Simulation summary

isolated Te⁰–I⁰ atom pair, zero of energy at infinitely separated atoms, lowest electronic state obtained
functional: scalar-relativistic PBE0
remark: not checked against measurements
interaction potential at an internuclear distance of 0.35 Å: 9908.1 eV
interaction potential at an internuclear distance of 0.4 Å: 6957.0 eV
interaction potential at an internuclear distance of 0.45 Å: 5013.7 eV
interaction potential at an internuclear distance of 0.5 Å: 3706.6 eV
interaction potential at an internuclear distance of 0.6 Å: 2080.6 eV
interaction potential at an internuclear distance of 0.7 Å: 1238.8 eV

isolated H⁰–Ne⁰ atom pair, zero of energy at infinitely separated atoms, lowest electronic state obtained
functional: scalar-relativistic LDA
remark: not checked against measurements
interaction potential at an internuclear distance of 1.2 Å: 1.540 eV
interaction potential at an internuclear distance of 1.3 Å: 1.101 eV
interaction potential at an internuclear distance of 1.4 Å: 0.776 eV
interaction potential at an internuclear distance of 1.5 Å: 0.538 eV
interaction potential at an internuclear distance of 1.6 Å: 0.365 eV
interaction potential at an internuclear distance of 1.8 Å: 0.153 eV

isolated Mn⁰–As⁰ atom pair, zero of energy at infinitely separated atoms, lowest electronic state obtained
functional: scalar-relativistic LDA
remark: not checked against measurements
interaction potential at an internuclear distance of 0.25 Å: 8680.9 eV
interaction potential at an internuclear distance of 0.3 Å: 5652.5 eV
interaction potential at an internuclear distance of 0.35 Å: 3895.1 eV
interaction potential at an internuclear distance of 0.4 Å: 2643.2 eV
interaction potential at an internuclear distance of 0.45 Å: 1829.4 eV
interaction potential at an internuclear distance of 0.5 Å: 1305.3 eV

an isolated pair of neutral Sr and Cd atoms, lowest electronic state found, relative to the separate atoms
functional: scalar-relativistic LDA
remark: not checked against measurements
interaction potential at an internuclear distance of 0.3 Å: 10779.3 eV
interaction potential at an internuclear distance of 0.35 Å: 7359.9 eV
interaction potential at an internuclear distance of 0.4 Å: 5173.9 eV
interaction potential at an internuclear distance of 0.45 Å: 3645.0 eV
interaction potential at an internuclear distance of 0.5 Å: 2648.9 eV
interaction potential at an internuclear distance of 0.6 Å: 1514.0 eV